Calculated properties

Compound & Case & Method & Wiberg bond order from Re to the ligand's alcohol O & Wiberg bond order from Re to the ligand's carboxyl O & Lowest Wiberg bond order from Re to oxo & Highest Wiberg bond order from Re to oxo & Wiberg bond order from Re to hydroxide & Wiberg bond order from Re to water \\
\hline
water-solvated [ReO$_2$(C$_6$H$_6$O$_7$)(OH)(H$_2$O)] complex & distorted octahedral, singlet, ligand bound by 1 alcohol O and 1 carboxyl O, protonated at carboxyl O ×2; ligand, in any protonation state: citrate & ωB97M-V/SMD//B3LYP-D4 with no outer waters & 0.75 & 0.40 & 1.64 & 1.70 & 0.81 & 0.22 \\